Simulation summary

RbLaW2O8 (space group C2/m), Cl substituting for O (site 4 of 5), 1 in 16
functional: DD-RSH-CAM
remark: doubtful
calculated widest gap in the density of states around E_F: 3.786 eV

Cs2AgIrCl6 (space group Fm-3m, #225), neutral Cs vacancy, cell size N_atoms = 30
functional: SCAN0
calculated widest gap in the density of states around E_F: 2.083 eV
calculated HOMO-LUMO gap: 0.000 eV
net spin magnetisation per cell: 1 μB
maximum site-projected spin moment: 0.311 μB